DFT results

crystal, symmetry, system, method, remark, result
aqueous-phase ligand substitution [Fe(H2O)6]²⁺ + C5H7O2⁻ → [Fe(C5H7O2)(H2O)4]⁺ + 2 H2O, -, "ligand, in any protonation state: acetylacetonate", r²SCAN-D4/SMD//B3LYP-D4 with no outer waters, the same calculation in ωB97M-V/SMD missed its lab check; the method's mean absolute error on like measurements is 8.8 log units, log10 of the association constant at 25 °C 16.9
gaseous 2-C5F8, -, name: octafluoro-2-pentyne, ωB97M-V without VV10//ωB97X-D3(BJ), -, permanent dipole moment 0.04 D; isotropic static electronic polarizability 10.1 Å³
the gas-phase dissociative ionization e⁻ + CF3C≡CF → CF3⁺ + C2F + 2 e⁻, -, parent molecule: tetrafluoropropyne, ωB97M-V//ωB97X-D3(BJ), -, thermochemical reaction threshold ΔE(0 K) 14.28 eV
4H-SiC, -, "defect pair of a vacant Si site and N substituting for C (Va_Si–N_C), in its lowest form at each charge", HSE06, not checked against measurements, "thermodynamic transition level ε(-1/-2) relative to the valence band maximum at a hydrostatic volumetric strain of -1.5% 2.351 eV; thermodynamic transition level ε(-1/-2) relative to the valence band maximum at a hydrostatic volumetric strain of +1.5% 2.307 eV; ε(-1/-2) − E_VBM at -2% biaxial (001) strain 2.235 eV; ε(-1/-2) − E_VBM at +2% biaxial (001) strain 2.219 eV; CTL (-1/-2) from the valence band edge at -1% strain, [100] uniaxial loading, most favourable orientation 2.259 eV; CTL (-1/-2) from the valence band edge at +1% strain, [100] uniaxial loading, most favourable orientation 2.285 eV"
the aqueous cleavage of the Si-Ge bond of SiH(GeH3)2-GeH3 (a cluster model of SiGe) by F⁻, -, "3 further explicit waters, etchant at 1 mol/L, associative path", ωB97M-V/SMD//B3LYP-D4, "this method missed its lab check; no saddle was found, so a constrained structure stands in for it", "relative electronic energy of TS2 (Si-Ge scission, separated reactants as zero) 18.9 kJ mol⁻¹"
Al vacancy on Al-terminated θ-CuAl2(211), -, "ideal cut, lowest-energy termination", PBEsol, not checked against measurements; this ideal face wouldn't be stable in equilibrium, 300 °C effective formation energy referred to the bulk crystal at stoichiometry 0.42 eV
gaseous WOClF3, -, -, ωB97X-D3(BJ), -, total dipole moment 0.60 D
P4mm KNbO3(001) slab between two RuO2-terminated SrRuO3(001) electrodes held at the same potential, -, "17 cation planes thick, ending in KO, cubic perovskite SrRuO3 strained to fit the film, abrupt single-domain model", RPBE on r²SCAN+rVV10 geometries, the same calculation in r2SCAN+rVV10 missed its lab check; sensitive to spin; a band edge may be pinned at the Fermi level; includes any change in the interface's bonding, ΔφBn on switching P from pointing toward the electrode to pointing away from it 0.83 eV
tetragonal Hf2Zn, I4/mmm, r2SCAN structure, r²SCAN, -, "resistivity–mean free path product for transport along a, constant-λ approximation 10.6 ×10⁻¹⁶ Ω m²; resistivity–mean free path product for transport along c, constant-λ approximation 20.9 ×10⁻¹⁶ Ω m²; ρλ (constant λ, from direction-averaged σ) 12.7 ×10⁻¹⁶ Ω m²"
deprotonation of [Ta(C6H4O2)(OH)3(H2O)] to [TaO(C6H4O2)(OH)2(H2O)]⁻ and H⁺ in aqueous solution, -, "ligand, in any protonation state: catecholate", r²SCAN-D4/SMD//B3LYP-D4 with 12 explicit outer waters, the same calculation in ωB97M-V/SMD missed its lab check; the method's mean absolute error on like measurements is 2.6 log units, pKa (25 °C) 4.3
Ti2CN, I41/amd, "interstitial W, an ordered alloy", r²SCAN, not checked against measurements; it pushes an atom of Ti off its site, heat of solution of W from bulk tungsten 10.73 eV
"CH4 on a Si(100)-(2×1) slab whose dimers each hold one OH and one H, with all OH on the same side of the row", -, "coverage 0.85 per nm², intact", r²SCAN+rVV10, -, nearest nonbonded approach of adsorbate C to surface H 2.45 Å; largest adsorption-induced change in C-H bond length 0.002 Å
amorphous In-Ga-Zn oxide (In:Ga:Zn = 1:1:2), -, "Zn atom (bonded to 3 O at 1.84 to 2.03 Å), defect-free, quenched sample 1", r²SCAN with semicore states, "such values missed their lab check; a learned potential made the glass; the sign means little, as η is near 1", ⁶⁷Zn quadrupole coupling C_Q (eQV_zz/h) 48.8 MHz
amorphous In-Ga-Zn oxide (In:Ga:Zn = 1:2:1), -, "O atom (bonded to 4 Zn; 2.68 Å from the defect) at interstitial H (charge +1; as a hydroxyl; nearest metals Zn at 2.4 Å, Zn at 2.5 Å, Zn at 2.7 Å, Ga at 3.1 Å and Ga at 3.1 Å)", LAK on r²SCAN geometries, such values missed their lab check; a learned potential made the glass, ¹⁷O quadrupolar coupling constant C_Q 2.45 MHz
cubic RuAl, Pm-3m, "in tension along [221], other stresses relaxed", r²SCAN, "run without spin, though a magnetic state lies lower at the highest stress", Ru-Al bond length (most elongated bond of this type) under a tensile strain of 12.5% 2.887 Å
Mn at the Σ5 (310)[001] symmetric tilt grain boundary in bcc Mo, -, "substituting for Mo, 1.27 solute atoms per nm²", r²SCAN, the functionals differ on the solute's moment, magnetic moment of the Mn impurity 3.21 μB